Task: estimate the DD-PBE0 on HSE06 geometries result for Os on Al's site in wurtzite AlN (P63mc) (charge +3, spin 1, about C3v symmetry, nucleus: Al with 4 N at 1.86 to 2.01 Å, 3.23 Å from the atom with the most spin, mean of 3 alike) (remark: the isotropic part lacks core polarization).
Answer: isotropic ²⁷Al hyperfine coupling a 2.27 MHz and axial ²⁷Al hyperfine coupling b (A∥ = a + 2b) 1.67 MHz

Task: estimate the PBEsol on HSE06 geometries result for N_O-F_O in theta-Al2O3 (charge +1, spin 1/2, on the O site with 3 Al at a mean 1.83 Å and the O site with 3 Al at a mean 1.79 Å, about C1 symmetry, nucleus: Al with 4 O at 1.86 to 1.99 Å and 1 N at 1.88 Å, 1.88 Å from the atom with the most spin) (remark: the isotropic part lacks core polarization).
Answer: isotropic ²⁷Al hyperfine coupling a -30.3 MHz and axial ²⁷Al hyperfine coupling b (A∥ = a + 2b) -0.69 MHz